orthorhombic FLa$_4$N$_3$ [Cmmm] | r²SCAN | resistivity × MFP, worst axis 19.7 ×10⁻¹⁶ Ω m²
Pt2Ag3Zn4 [C2/m] | r²SCAN | resistivity × MFP, worst axis 16.2 ×10⁻¹⁶ Ω m²
LaMgPd [Pmma] | r²SCAN | resistivity × MFP, worst axis 28.8 ×10⁻¹⁶ Ω m²
rhombohedral N$_5$O$_3$Sc$_8$ [R$\bar{3}$m] | r²SCAN | resistivity × MFP, worst axis 13.2 ×10⁻¹⁶ Ω m²
tetragonal intermetallic Ca$_2$InSn [P4/mmm] | r²SCAN | resistivity × MFP, worst axis 15.3 ×10⁻¹⁶ Ω m²
hexagonal intermetallic Zr$_5$AgBi$_3$ [P6$_3$/mcm] | r²SCAN | resistivity × MFP, worst axis 43.2 ×10⁻¹⁶ Ω m²
orthorhombic intermetallic MgRuZn [Imma] | r²SCAN | resistivity × MFP, worst axis 15.5 ×10⁻¹⁶ Ω m²
hexagonal ordered Mg$_2$NiGa$_{0.5}$Al$_{0.5}$ [P$\bar{6}$m2] | r²SCAN | resistivity × MFP, worst axis 34.9 ×10⁻¹⁶ Ω m²
Ga3Al13 [Amm2] | r²SCAN | resistivity × MFP, worst axis 6.83 ×10⁻¹⁶ Ω m²
CaLaBi [I4/mmm] | r²SCAN+rVV10 | resistivity × MFP, worst axis 287 ×10⁻¹⁶ Ω m² | transport spin polarisation 23 %
monoclinic intermetallic Ca$_3$Cu$_2$Au$_4$ [C2/m] | r²SCAN | resistivity × MFP, worst axis 26.3 ×10⁻¹⁶ Ω m²
tetragonal intermetallic Fe$_2$Co$_3$ [I4/mmm] | r²SCAN | resistivity × MFP, worst axis 12.0 ×10⁻¹⁶ Ω m² | transport spin polarisation 76 %